Calculated properties

zinc-blende AlP [F-43m] by GGA-PBE -> bulk modulus B 83 GPa; vs measured: bulk modulus = 95 GPa
Hg₃Zn₃Te₄Se₂ [Cm] by Stillinger-Weber (force field) -> bulk modulus B 54 GPa
rock-salt tin telluride [Fm3̄m] by GGA-PBEsol -> bulk modulus B 47 GPa; vs measured: bulk modulus = 43.3 GPa (cubic, single crystal, 250 K, from single-crystal elastic constants)
PdPtGeSi [Pmn21] by PET-MAD-S 1.6 (machine-learned potential) -> bulk modulus B 146 GPa
Ga₃Al₂P₂As₃ [Imm2] by PET-OMat-S (machine-learned potential) -> bulk modulus B 68 GPa
Cu3Au-type Ag₃Au by EAM (force field) -> bulk modulus B 113 GPa
GaBP₂ [P3m1] by PET-MAD-S 1.6 (machine-learned potential) -> bulk modulus B 112 GPa
TaNbCS [Imm2] by GGA-PBEsol -> bulk modulus B 251 GPa